When an O atom (neighbours Ga at 1.89 Å (which has 4 O), Ga at 1.94 Å (4 O), Zn at 2.05 Å (4 O), Zn at 2.12 Å (4 O); 1.91 Å from the defect) at an O vacancy (charge +1; the missing O was bonded to 1 In, 1 Ga and 1 Zn; nearest metals Ga at 1.6 Å, Zn at 1.8 Å, In at 2.0 Å, Zn at 3.4 Å and In at 3.4 Å) in amorphous InGaZnO4 (cooled at 3 K/ps) is calculated with HSE06 on r2SCAN geometries (remark: a learned potential made the glass; this form is never the stable one in HSE06), the s-orbital spin population in the atom's PAW sphere is 0.013 electrons and the α minus β p-electron population in the atom's PAW sphere is 0.054 electrons.